Calculated properties

TlMnVBr6 [C2] | r2SCAN+U+rVV10 | mh* at 12° from [101] 0.79 mₑ | mh* (∥ b) 1.5 mₑ | mh* at 14° from [10−1] 1.6 mₑ
Ni8Ir [I4/mmm] | DFT-r2SCAN | Ni–Ni nearest-neighbor distance 2.45 Å | distance between the nearest nickel and iridium atoms 2.51 Å
Ca3Ag3Zn [C2/m] | DFT-r2SCAN | mean atoms-in-molecules (AIM) basin volume for Ca 16.1 Å^3 | mean atoms-in-molecules (AIM) basin volume for Ag 34.7 Å^3 | mean atoms-in-molecules (AIM) basin volume for Zn 22.3 Å^3
gamma-brass Co2Zn11 | DFT-r2SCAN | C11 219 GPa | C12 61.9 GPa | C44 43.4 GPa
BaAl2Si3O4N4 [Cmc21] | DFT-r2SCAN | electron band mass 0.61 mₑ
Sc3Ni2CuZn3 [P-62m] | DFT-r2SCAN | electric field gradient Vzz at Zn 2.10 ×10²¹ V/m² | EFG asymmetry parameter η at the Zn site 0.43 | Zn quadrupolar coupling constant CQ (absolute value) 6.19 MHz | highest-frequency Zn NQR line 1.80 MHz
La12Ni6Ga [Im-3] | DFT-r2SCAN | ħω_p 2.10 eV | root-mean-square Fermi velocity 2.21 ×10⁵ m/s | resistivity–mean free path product (ρλ) 26.9 ×10⁻¹⁶ Ω m²
FrCrV2O7 [P2/c] | r2SCAN+U | effective mass of holes in the c direction 8.1 mₑ | mh* (∥ b) 9.3 mₑ
ZnNbF6 [P-1] | DFT-r2SCAN | mean atoms-in-molecules (AIM) basin volume for Zn 8.4 Å^3 | mean atoms-in-molecules (AIM) basin volume for Nb 10.4 Å^3 | mean atoms-in-molecules (AIM) basin volume for F 15.0 Å^3
TlAuVCl6 [P1] | r2SCAN+U+rVV10 | band center ε_3d − E_VBM of occupied V states -2.86 eV | 3p-projected electron count per Cl site in the occupied bands 5.4 | band center ε_3p − E_VBM of occupied Cl states -2.67 eV
Ta2O5 [Cm] | r2SCAN shifted to the HSE06 gap | n(589 nm) nearly ⊥ bc 2.11 | index of refraction along b at a wavelength of 589 nm 2.14 | refractive index at 6° from [001] at a wavelength of 589 nm 2.27; vs expt.: Ta2O5 (phase not stated): refractive index = 2.24 (single crystal, at 514.5 nm)
C32H22As2N4O2 [P-1] | r2SCAN+rVV10 | average QTAIM charge of C 0.05 e | average QTAIM charge of H 0.08 e | average QTAIM charge of As 2.01 e | average QTAIM charge of O -1.19 e | average QTAIM charge of N -1.28 e